Computed values

HF on non-crystalline SiO2 with 2.1 O–SiMe3 and 2.1 OH per nm² (associative (non-dissociative) adsorption at 0.69 nm⁻²) was studied in HSE06-D3//r2SCAN+rVV10 (remark: not checked against measurements; distant slab atoms move, so it may depend on the cell's size; one small patch, and a learned potential made the glass; the surface is metastable, as it has a lower form), where its binding energy to the surface (negative if bound) equals -0.53 eV.